First-principles data

1. MoCo8 in I4/mmm, neutral molybdenum-on-cobalt antisite defect (next to 10 Co and 2 Mo), cell size N_atoms = 27: r2SCAN DOS near EF (about ±0.4 eV) 0.954 states/eV per atom, spin polarization P close to the Fermi level -33.76 %, net spin magnetization integrated over the cell 38.88 μB, maximum atom-resolved spin moment 1.864 μB
2. Sr2SnI6 in R-3m, indium replacing tin, on 1 of 4 sublattice sites: HSE06+D3(BJ) (remark: doubtful) net spin magnetization integrated over the cell 1 μB
3. TiZr8 in P6/mmm: AM05 DOS near EF (about ±0.4 eV) 1.095 states/eV per atom
4. Pb4O7Br in Imm2, close pair: r²SCAN+D3(BJ) calculated widest DOS gap near the Fermi level EF 0.498 eV, calculated energy gap between occupied and unoccupied states 0.498 eV
5. Zr2VCo3 in R-3m: HSE12s bulk modulus 183 GPa
6. Hf3S4Te2 in C2/m, bismuth replacing hafnium (5-fold site), on 1 of 9 sublattice sites: HISS (remark: doubtful: the average over energy may be far from the value at the Fermi level itself, and can even change the other way) DOS near EF (about ±0.4 eV) 0.089 states/eV per atom
7. Hf2Sn3S9Se in Cm, free-standing 2D crystal, 1L: HSE06+D3(BJ) ionization energy 6.93 eV
8. ZnSbN in Cm: rVV10 (remark: doubtful: the average over energy may be far from the value at the Fermi level itself, and can even change the other way) DOS near EF (about ±0.4 eV) 0.196 states/eV per atom
9. ScCuIn(11-20) in P6_3/mmc, 6.7 Å slab: BEEF-vdW (remark: doubtful: it includes the strain energy of another functional's geometry) specific surface energy 1.25 J m-2
10. Al7P2As5 in Imm2, neutral As vacancy (site 3 of 3), 28-atom cell: DD-RSH-CAM calculated widest DOS gap near the Fermi level EF 0.773 eV, calculated energy gap between occupied and unoccupied states 0.415 eV, net spin magnetization integrated over the cell 1 μB, maximum atom-resolved spin moment 0.093 μB
11. Ta5WCo4 in P4/mmm: r2SCAN a-axis lattice constant 3.179 Å, lattice constant c 14.45 Å, mass density 15.06 g/cc, average nearest-neighbour interatomic distance 2.661 Å, average bond length from W to its 14 closest atoms 2.918 Å
12. hexagonal La2O3, erbium replacing lanthanum, on 1 of 18 sublattice sites: PBEsol substitution energy 0.52 eV